Computed values

crystal; system; method; remark; result
cleavage of the Hf–O bond of Hf(OSiH3)2(OH)–OSiH3, a molecular model of hafnium silicate, by H2O2 in aqueous solution with retention of the O–O linkage; 3 further explicit waters, etchant at 1 mol/L, a path on which the metal first binds the new group; r²SCAN-D4/SMD//B3LYP-D4; "this method missed its lab check; the metal has fewer neighbors than in many solids, so may react far more easily than its film; the metal may hold too few waters; ωB97M-V's barriers on metals are below measured ones; forms with a further bridge, which can be much lower, were left out"; "overall free-energy barrier ΔG‡ (25 °C, largest climb from the reactants or any earlier minimum) 50.4 kJ mol⁻¹; lg(k/s⁻¹) per bond from Eyring theory at 25 °C and c(etchant) = 1 mol/L 4.0"
the aqueous cleavage of the Zr-O bond of Zr(OH)3-OZr(OH)3 (a cluster model of ZrO2) by HF; 6 further explicit waters, etchant at 1 mol/L, an alternative to the lowest path found, a path on which the metal first binds the new group; ωB97M-V/C-PCM//B3LYP-D4; "this method missed its lab check; the vibrations don't confirm a saddle; the metal has fewer neighbors than in many solids, so may react far more easily than its film; the metal may hold too few waters; ωB97M-V's barriers on metals are below measured ones; forms with a further bridge, which can be much lower, were left out"; overall free-energy barrier ΔG‡ (25 °C, largest climb from the reactants or any earlier minimum) 66.6 kJ mol⁻¹
acid-hydrolytic rupture of the Si–N linkage of SiF3-NHSiH3 (a molecular model of silicon nitride) by H3O⁺ in aqueous media; 2 further explicit waters, etchant at 1 mol/L, an alternative to the lowest path found, associative path; LC-ωPBE-D3(BJ)/SMD//B3LYP-D4; "this method missed its lab check; ωB97M-V's Si-N barriers are far below those from measured etch rates"; overall free-energy barrier ΔG‡ (25 °C, largest climb from the reactants or any earlier minimum) 56.6 kJ mol⁻¹
Si-N cleavage by F⁻(aq) + NH4⁺(aq) in Si(NHSiH3)2(OH)-NHSiH3 (SiN cluster model); 3 further explicit waters, etchant at 1 mol/L, its parts already together, associative path; ωB97M-V/SMD//B3LYP-D4; "this method missed its lab check; ωB97M-V's Si-N barriers are far below those from measured etch rates"; "overall free-energy barrier ΔG‡ (25 °C, largest climb from the reactants or any earlier minimum) 44.5 kJ mol⁻¹; common logarithm of the transition-state theory (TST) rate per bond per second with 1 molar pre-associated etchant at 25 °C 5.0"
the aqueous cleavage of the Si-O bond of Si(OH)3-OSi(CH3)3 (a cluster model of a silylated oxide or low-k film) by acid hydrolysis with H3O⁺; 3 further explicit waters, etchant at 1 mol/L, associative path; ωB97M-V/SMD//B3LYP-D4; "this method missed its lab check; probably too high, as the hydronium must stay beside the bond"; "overall free-energy barrier ΔG‡ (25 °C, largest climb from the reactants or any earlier minimum) 89.3 kJ mol⁻¹; lg(k/s⁻¹) per bond from Eyring theory at 25 °C and c(etchant) = 1 mol/L -2.8; log10 of the dilute-limit bimolecular TST rate constant per bond in M⁻¹ s⁻¹ at 25 °C -2.8"
the aqueous oxidation of the Si-Sb bond of Si(OH)3-SbH2 (a cluster model of antimony-doped silicon) by peracetic acid; 3 further explicit waters, etchant at 1 mol/L, an alternative to the lowest path found, multistep oxidation; ωB97M-V/SMD//B3LYP-D4; this method missed its lab check; overall free-energy barrier ΔG‡ (25 °C, largest climb from the reactants or any earlier minimum) 81.2 kJ mol⁻¹
the aqueous cleavage of the Si-N bond of Si(OH)3-NHSi(NH2)3 (a cluster model of silicon nitride) by H3PO4; 3 further explicit waters, etchant at 1 mol/L, associative path; r²SCAN-D4/SMD//B3LYP-D4; "this method missed its lab check; ωB97M-V's Si-N barriers are far below those from measured etch rates"; "overall free-energy barrier ΔG‡ (25 °C, largest climb from the reactants or any earlier minimum) 59.0 kJ mol⁻¹; lg(k/s⁻¹) per bond from Eyring theory at 25 °C and c(etchant) = 1 mol/L 2.5"
aqueous cleavage of the Si-Si bond of Si(OH)-Si across the dimer of a nine-atom cage cut from Si(100) and capped with H (a cluster model of silicon) by F⁻; 3 further explicit waters, etchant at 1 mol/L, associative path; r²SCAN-D4/SMD//B3LYP-D4; this method missed its lab check; "overall free-energy barrier ΔG‡ (25 °C, largest climb from the reactants or any earlier minimum) 37.2 kJ mol⁻¹; lg(k/s⁻¹) per bond from Eyring theory at 25 °C and c(etchant) = 1 mol/L 6.3"
oxidation of the Ge-Ge bond in the GeH(OH)2-GeH3 cluster (a model for germanium) by H2O2 in the presence of HF in aqueous medium; 3 further explicit waters, etchant at 1 mol/L, its parts already together, an alternative to the lowest path found, multistep oxidation; ωB97M-V/C-PCM//B3LYP-D4; "this method missed its lab check; ωB97M-V's barriers for Ge and SiGe are far above those from measured etch rates"; overall free-energy barrier ΔG‡ (25 °C, largest climb from the reactants or any earlier minimum) 120.8 kJ mol⁻¹
aqueous oxidation of the Si-H bond of SiH(NH2)2-H (a cluster model of H-rich nitride or polysilazane) by H2O2; 3 further explicit waters, etchant at 1 mol/L, multistep oxidation; DLPNO-CCSD(T)/CBS//B3LYP-D4 plus ωB97M-V/SMD solvation; this method missed its lab check; "overall free-energy barrier ΔG‡ (25 °C, largest climb from the reactants or any earlier minimum) 76.6 kJ mol⁻¹; lg(k/s⁻¹) per bond from Eyring theory at 25 °C and c(etchant) = 1 mol/L -0.6"
aqueous Si-O scission with OH⁻ as the etching species (Si(OH)F2-OSiH3 cluster for SiO2); 2 further explicit waters, etchant at 1 mol/L, associative path; LC-ωPBE-D3(BJ)/SMD//B3LYP-D4; this method missed its lab check; "overall free-energy barrier ΔG‡ (25 °C, largest climb from the reactants or any earlier minimum) 55.8 kJ mol⁻¹; lg(k/s⁻¹) per bond from Eyring theory at 25 °C and c(etchant) = 1 mol/L 3.0"
aqueous oxidation of the Ge-Si bond of Ge(OH)-Si at a corner of a ten-atom cage cut from silicon and capped with H, as on a (111) face, with Si elsewhere (a cluster model of SiGe) by HO2⁻; 3 further explicit waters, etchant at 1 mol/L, multistep oxidation; PBE0-D3(BJ)/SMD//B3LYP-D4; "this method missed its lab check; ωB97M-V's barriers for Ge and SiGe are far above those from measured etch rates"; "overall free-energy barrier ΔG‡ (25 °C, largest climb from the reactants or any earlier minimum) 29.0 kJ mol⁻¹; lg(k/s⁻¹) per bond from Eyring theory at 25 °C and c(etchant) = 1 mol/L 7.7"
Si–Si bond scission by OH⁻ in water for the silicon model cluster Si(OH)3–SiH(SiH3)2; 3 further explicit waters, etchant at 1 mol/L, associative path; PBE0-D3(BJ)/SMD//B3LYP-D4; this method missed its lab check; "overall free-energy barrier ΔG‡ (25 °C, largest climb from the reactants or any earlier minimum) 60.5 kJ mol⁻¹; lg(k/s⁻¹) per bond from Eyring theory at 25 °C and c(etchant) = 1 mol/L 2.2"
H3O⁺-mediated W–O bond hydrolysis in WO2(OH)–OWO2OH (WO3 cluster model) in aqueous solution; no further explicit waters, etchant at 1 mol/L, hydrolysis; r²SCAN-D4/SMD//B3LYP-D4; "this method missed its lab check; rough, as its top isn't a saddle; the metal has fewer neighbors than in many solids, so may react far more easily than its film; the metal may hold too few waters; with so few waters the barrier may be far off; ωB97M-V's barriers on metals are below measured ones; forms with a further bridge, which can be much lower, were left out"; "overall free-energy barrier ΔG‡ (25 °C, largest climb from the reactants or any earlier minimum) 36.5 kJ mol⁻¹; lg(k/s⁻¹) per bond from Eyring theory at 25 °C and c(etchant) = 1 mol/L 6.4"
rupture of the Zr–N bond of ZrF3-NH2 (a molecular model of the oxidised surface of zirconium nitride) by the HF2⁻ anion in water; 3 further explicit waters, etchant at 1 mol/L, a path on which the metal first binds the new group; DLPNO-CCSD(T)/CBS//B3LYP-D4 plus ωB97M-V/SMD solvation; "this method missed its lab check; the metal has fewer neighbors than in many solids, so may react far more easily than its film; the metal may hold too few waters; ωB97M-V's barriers on metals are below measured ones"; "overall free-energy barrier ΔG‡ (25 °C, largest climb from the reactants or any earlier minimum) 48.6 kJ mol⁻¹; lg(k/s⁻¹) per bond from Eyring theory at 25 °C and c(etchant) = 1 mol/L 4.3"
aqueous cleavage of the Ge-O bond of Ge(GeH3)(OH)2-OGeH3 (a cluster model of germanium's native oxide) by F⁻; 3 further explicit waters, etchant at 1 mol/L, associative path; LC-ωPBE-D3(BJ)/SMD//B3LYP-D4; this method missed its lab check; "overall free-energy barrier ΔG‡ (25 °C, largest climb from the reactants or any earlier minimum) 83.6 kJ mol⁻¹; lg(k/s⁻¹) per bond from Eyring theory at 25 °C and c(etchant) = 1 mol/L -1.8"
aqueous oxidation of the Si-Si bond of Si(OSiH3)(SiH3)(OH)-SiH3 (a cluster model of silicon with oxygen) by peracetic acid; 3 further explicit waters, etchant at 1 mol/L, an alternative to the lowest path found, multistep oxidation; ωB97M-V/C-PCM//B3LYP-D4; this method missed its lab check; overall free-energy barrier ΔG‡ (25 °C, largest climb from the reactants or any earlier minimum) 89.8 kJ mol⁻¹
aqueous Si-O scission with HF2⁻ as the etching species (Si(OH)2F-OSiH3 cluster for SiO2); no further explicit waters, etchant at 1 mol/L, associative path; ωB97M-V/C-PCM//B3LYP-D4; "this method missed its lab check; with so few waters the barrier may be far off"; "overall free-energy barrier ΔG‡ (25 °C, largest climb from the reactants or any earlier minimum) 36.6 kJ mol⁻¹; lg(k/s⁻¹) per bond from Eyring theory at 25 °C and c(etchant) = 1 mol/L 6.4"
B(OH)F-OSi(OH)3 + H3PO4 + H3O⁺ reaction in water (B-O cleavage, borosilicate glass cluster model); 3 further explicit waters, etchant at 1 mol/L, its parts already together, associative path; ωB97M-V/C-PCM//B3LYP-D4; this method missed its lab check; "overall free-energy barrier ΔG‡ (25 °C, largest climb from the reactants or any earlier minimum) 53.7 kJ mol⁻¹; common logarithm of the transition-state theory (TST) rate per bond per second with 1 molar pre-associated etchant at 25 °C 3.4"
the aqueous cleavage of the Si-O bond of Si(OH)F2-OSiH3 (a cluster model of SiO2) by acid hydrolysis with H3O⁺; 1 further explicit water, etchant at 1 mol/L, an alternative to the lowest path found, associative path; ωB97M-V/C-PCM//B3LYP-D4; "this method missed its lab check; with so few waters the barrier may be far off"; overall free-energy barrier ΔG‡ (25 °C, largest climb from the reactants or any earlier minimum) 106.3 kJ mol⁻¹
the aqueous cleavage of the Ti-N bond of Ti(OOH)(OH)2-NHTi(OH)3 (a cluster model of titanium nitride in peroxide) by H3PO4; 3 further explicit waters, etchant at 1 mol/L, a path on which the metal first binds the new group; ωB97M-V/C-PCM//B3LYP-D4; "this method missed its lab check; the metal has fewer neighbors than in many solids, so may react far more easily than its film; the metal may hold too few waters; ωB97M-V's barriers on metals are below measured ones; forms with a further bridge, which can be much lower, were left out"; "overall free-energy barrier ΔG‡ (25 °C, largest climb from the reactants or any earlier minimum) 39.6 kJ mol⁻¹; lg(k/s⁻¹) per bond from Eyring theory at 25 °C and c(etchant) = 1 mol/L 5.9"
aqueous Mo–N bond cleavage by HF and H3O⁺ in the MoO2(OH)-NHMoO2OH cluster model of an oxidized molybdenum nitride surface; 3 further explicit waters, etchant at 1 mol/L, its parts already together, a path on which the metal first binds the new group; ωB97M-V/C-PCM//B3LYP-D4; "this method missed its lab check; the metal has fewer neighbors than in many solids, so may react far more easily than its film; the metal may hold too few waters; ωB97M-V's barriers on metals are below measured ones; forms with a further bridge, which can be much lower, were left out"; "overall free-energy barrier ΔG‡ (25 °C, largest climb from the reactants or any earlier minimum) 40.6 kJ mol⁻¹; common logarithm of the transition-state theory (TST) rate per bond per second with 1 molar pre-associated etchant at 25 °C 5.7"
Si–Si bond-breaking reaction in H2O solution between the HF2⁻ anion and the SiH-Si backbond of the H-saturated Si9 single-dimer cluster representing the Si(100) surface; 3 further explicit waters, etchant at 1 mol/L, associative path; LC-ωPBE-D3(BJ)/SMD//B3LYP-D4; this method missed its lab check; "overall free-energy barrier ΔG‡ (25 °C, largest climb from the reactants or any earlier minimum) 124.3 kJ mol⁻¹; lg(k/s⁻¹) per bond from Eyring theory at 25 °C and c(etchant) = 1 mol/L -9.0"
the aqueous cleavage of the Si-O bond of Si(CH3)(OH)2-OSiH3 (a cluster model of a low-k organosilicate) by H3PO4; 4 further explicit waters, etchant at 1 mol/L, associative path; PBE0-D3(BJ)/SMD//B3LYP-D4; this method missed its lab check; "overall free-energy barrier ΔG‡ (25 °C, largest climb from the reactants or any earlier minimum) 72.0 kJ mol⁻¹; lg(k/s⁻¹) per bond from Eyring theory at 25 °C and c(etchant) = 1 mol/L 0.2"